We ran r²SCAN with spin–orbit coupling on CB electrons in TmAgSn [P6$_3$mc] (remark: The undoped crystal's own electrons and holes change the coefficient by 10 μV/K or more up to 10²¹ per cm³ at 300 K, up to 10²¹ at 600 K and up to 10²¹ at 900 K, and the second set's often at heavier doping and lower temperature too. Those values hang on the overlap, and on giving electrons and holes the same relaxation time. r2SCAN can close a real gap. In the DFT code and without spin-orbit coupling, HSE06 gives these bands no gap) and found that its absolute Seebeck coefficient S(T = 600 K) at doping level N = 1e+18 cm⁻³ is -25 uV/K, its absolute Seebeck coefficient S(T = 600 K) at doping level N = 1e+19 cm⁻³ is -25 uV/K, its absolute Seebeck coefficient S(T = 600 K) at doping level N = 1e+20 cm⁻³ is -25 uV/K and its absolute Seebeck coefficient S(T = 600 K) at doping level N = 1e+21 cm⁻³ is -25 uV/K.